Computed values

When potassium tetrafluoronickelate(II) in #139 ((001) biaxial strain, ε = +2.4%) is calculated with vdW-DF-cx, the highest spin moment of any atom is 1.688 μ_B. Experiment gives unstrained K2NiF4 (K2NiF4 type, I4/mmm) an ordered moment of 2 μB (for Ni).